DFT results

[HSE06] CuGaTeS [Cc]: calculated least direct gap = 1.62 eV, calculated band gap with spin-orbit coupling = 1.55 eV
[HSE06] SnGeS2 [Pmc21]: calculated band gap = 1.3 eV
[HSE06 (on a learned potential's structures, which DFT didn't relax again where its forces were small, with any size correction from that potential's own relaxations, and in HSE06's lattice)] spinel Ga2ZnO4: migration barrier for interstitial Cu along the easiest path, by HSE06 = 0.202 eV
[vdW-DF-cx] rhombohedral SnSb2Te4 [R-3m]: density = 6.52 g/cm³, energy above competing phases = 2 meV/atom; vs experiment: density = 6.493 g/cm³ (trigonal, calculated from lattice parameters)
[r²SCAN] hexagonal V2Ba3O3S4 [P6_3]: density = 4.27 g/cm³, energy above competing phases = -26 meV/atom, cohesive energy = 5.40 eV/atom
[r²SCAN] TmZr3 [P63/mmc], (0001) surface, slab: large: adsorption energy of H by r2SCAN = -1.19 eV
[r²SCAN] tetragonal Ni6VGe [P4/mmm]: mean surface energy of the equilibrium shape = 2.037 J/m², flatness of the equilibrium shape = 1.26, elongation of the equilibrium shape = 1, sphericity of the equilibrium shape = 0.92, formation energy of a 5 nm particle = 0.001 eV per atom
[r²SCAN] double perovskite WMgBa2O6, neutral vacant O site: change of the net moment by a vacancy = 0.00 μB
[r²SCAN] cubic In5CaO8 [F-43m]: elongation of the equilibrium shape = 1, flatness of the equilibrium shape = 1, share of the equilibrium shape on its main form of face = 56 %, mean surface energy of the equilibrium shape = 0.748 J/m², formation energy of a 5 nm particle = -1.876 eV per atom, sphericity of the equilibrium shape = 0.91
[r²SCAN] orthorhombic CuY2Ge3 [Fmmm], isolated Bi solute atom: heat of solution of Bi = 1.74 eV, heat of solution of Bi at saturation = 1.95 eV, change of volume by one atom of Bi = 10.3 Å³
[r²SCAN] tetragonal SnPd7Sb2 [I4/mmm], (118) facet: work function = 4.7 eV
[r²SCAN] orthorhombic In3Ag3Ba [Pmmn]: net moment = 0.0 μB/atom
[r2SCAN+rVV10] orthorhombic IrY3O [Cmcm]: bulk modulus = 105 GPa
[PBEsol] monoclinic Al18In17VP36 [Pm]: shear modulus = 37 GPa, Young's modulus = 96 GPa
[r²SCAN] tetragonal ZnTa4B [P4/mcc], (110) facet: work function = 4.0 eV
[r²SCAN] hexagonal GaTi4N2 [P6_3/mmc], (20-23) facet: surface energy = 2.0 J/m2